Compound	Space group	Functional	Valence-band separation E_v1 − E_v2 [eV]
orthorhombic LuInO₃	Pnma, No. 62	DFT-r2SCAN	0.07
(H3O)2GeF6·2H2O	P21/c	r²SCAN+rVV10	0.00
trigonal Rb₃Ho(PO₄)₂	P3̄m1, No. 164	DFT-r2SCAN	0.00
monoclinic K₄Na₂TeO₆	P2₁/c, No. 14	DFT-r2SCAN	0.00
hexagonal hafnium(IV) sulfide (HfS₂)	P6₃/mmc, No. 194	r²SCAN+rVV10	0.00
tetragonal Ca₂Mg₂As₂O	I4/mmm, No. 139	DFT-r2SCAN	0.00
monoclinic Tl₃SmSc₂Te₆	C2/m, No. 12	r²SCAN+rVV10	0.91
monoclinic Na₃Ca₂PaTe₆	C2/m, No. 12	r²SCAN+rVV10	0.00
triclinic C₁₇H₁₃NO₃	P1̄, No. 2	r²SCAN+rVV10	0.05
Ag2Mg2TeO6	C2/m	DFT-r2SCAN	1.17
orthorhombic FrYCdS₃	Cmcm, No. 63	r²SCAN+rVV10	0.00
triclinic C₇H₁₁NO₄S	P1̄, No. 2	r²SCAN+rVV10	0.16
monoclinic Rb₃AsBr₆	P2₁/c, No. 14	r²SCAN+rVV10	0.00
monoclinic Cs₂PbSn₂S₄	C2/m, No. 12	r²SCAN+rVV10	0.84
monoclinic MgBe₂S₃	Cc, No. 9	DFT-r2SCAN	0.02
rhombohedral Na₂TeCl₆	R3̄, No. 148	r²SCAN+rVV10	0.89